Computed values

| Formula | Space group | Case | Method | Remark | Result |
|---|---|---|---|---|---|
| Ga2Ca2O5 | Ima2, orthorhombic | copper-for-calcium substitution, sublattice concentration 1/8 | r2SCAN meta-GGA | - | net spin moment of the cell 1 μB; largest spin moment on one atom 0.662 μB |
| HfZr3O8 | Cm | neutral Zr vacancy (site 3 of 3), 36-atom cell | r2SCAN meta-GGA | doubtful | net spin moment of the cell 4 μB; largest spin moment on one atom 0.910 μB |
| Ti2Al2GeO9 | C2/m, monoclinic | fluorine-for-oxygen substitution (site 1 of 7), sublattice concentration 1/18 | DFT-LDA | - | net spin moment of the cell 1 μB; largest spin moment on one atom 0.321 μB |
| ordered In0.5Ga0.375Al0.125P | Cm, monoclinic | neutral missing gallium atom (site 1 of 2), supercell size: 32 atoms | r2SCAN+rVV10 | - | net spin moment of the cell 1.062 μB; largest spin moment on one atom 0.411 μB |
| double perovskite Sr2AlTaO6 | Fm-3m | Fe substituting for Ta, 1 in 4 | r2SCAN meta-GGA | - | net spin moment of the cell 3 μB; largest spin moment on one atom 2.474 μB |
| CaO | - | scandium-for-calcium substitution, sublattice concentration 1/16 | rVV10 | doubtful: the moment doesn't fit the electron count, so bands are partly filled on this k-mesh | net spin moment of the cell 0.777 μB; largest spin moment on one atom 0.159 μB |
| BeRbCl3 | Cmc21, orthorhombic | neutral fluorine interstitial, supercell size: 30 atoms | PBEsol+D3(BJ) | - | net spin moment of the cell 0.999 μB; largest spin moment on one atom 0.227 μB |
| scheelite-type MoSrO4 | I41/a, tetragonal | silver-for-strontium substitution, sublattice concentration 1/4 | r2SCAN meta-GGA | - | net spin moment of the cell 1 μB; largest spin moment on one atom 0.428 μB |
| AlCu2BS4 | I-4, tetragonal | zinc-for-aluminum substitution, sublattice concentration 1/4 | r2SCAN meta-GGA | doubtful: the moment doesn't fit the electron count, so bands are partly filled on this k-mesh | net spin moment of the cell 0.784 μB; largest spin moment on one atom 0.065 μB |
| MnRb2Se2 | Ibam, orthorhombic | neutral rubidium self-interstitial, supercell size: 30 atoms | r2SCAN meta-GGA | not the ground state; doubtful: the moment doesn't fit the electron count, so bands are partly filled on this k-mesh | net spin moment of the cell 29.11 μB; largest spin moment on one atom 4.410 μB |
| AuKTe | P63/mmc, hexagonal | arsenic-for-tellurium substitution, sublattice concentration 1/8 | r2SCAN meta-GGA | doubtful | net spin moment of the cell 0.218 μB; largest spin moment on one atom 0.024 μB |
| NiPdFeMn | P3m1, trigonal | platinum-for-nickel substitution, dopant: Pt, 11.1% | r2SCAN meta-GGA | doubtful | net spin moment of the cell 65.87 μB |
| KBr2Cl | Cm, monoclinic | selenium-for-bromine substitution (3-fold site), sublattice concentration 1/16 | r2SCAN meta-GGA | - | net spin moment of the cell 1 μB; largest spin moment on one atom 0.458 μB |
| cubic CaSiO3 perovskite | Pm-3m | Pd substituting for Ca, 25% Pd | PBEsol+SOC | - | net spin moment of the cell 1.973 μB; largest spin moment on one atom 1.201 μB; largest orbital moment on one atom, in size 0.286 μB |
| InSiS3 | P-31m, trigonal | aluminum-for-silicon substitution, sublattice concentration 1/6 | rev-vdW-DF2 | doubtful: the cell isn't fully relaxed | net spin moment of the cell 0.924 μB; largest spin moment on one atom 0.116 μB |
| KAuCl4 | P21/c | Ge substituting for Au (site 1 of 2), 1 in 4 | DFT-LDA | - | net spin moment of the cell 1.002 μB; largest spin moment on one atom 0.394 μB |
| cubic perovskite TiSrO3 | - | gadolinium-for-strontium substitution, sublattice concentration 1/8 | TM | doubtful | net spin moment of the cell 6.815 μB; largest spin moment on one atom 6.702 μB |
| ordered SrZr0.5Ti0.5O3 | I4/m, tetragonal | neutral missing strontium atom, supercell size: 30 atoms | r2SCAN meta-GGA | - | net spin moment of the cell 1.997 μB; largest spin moment on one atom 0.150 μB |
| Si2N2O | Cmc21, orthorhombic | antimony-for-oxygen substitution, dopant: Sb, 25% | AM05 | - | net spin moment of the cell 1 μB; largest spin moment on one atom 0.226 μB |
| WK3O3F3 | R3, rhombohedral | chlorine-for-oxygen substitution, sublattice concentration 1/9 | DFT (PBEsol) | - | net spin moment of the cell 1 μB |
| SrSiO3 | Pm-3m, cubic | lanthanum-for-strontium substitution, sublattice concentration 1/8 | HSE06 hybrid DFT | doubtful | net spin moment of the cell 0.000 μB; largest spin moment on one atom 0.000 μB |
| fluorite UO2 | - | neutral missing oxygen atom, supercell size: 24 atoms | SCAN+rVV10 | - | net spin moment of the cell 16 μB; largest spin moment on one atom 2.119 μB |
| BaHfN2 | P4/nmm | Ta substituting for Hf, 1 in 8 | DFT (PBEsol) | doubtful | net spin moment of the cell 0.406 μB; largest spin moment on one atom 0.039 μB |
| ordered W0.25Mo0.75 | Fm-3m, cubic | iron-for-molybdenum substitution (next to 4 Mo and 4 W), dopant: Fe, 8.33% | BLYP | doubtful: the moment doesn't fit the electron count, so bands are partly filled on this k-mesh | net spin moment of the cell 2.42 μB; largest spin moment on one atom 2.231 μB |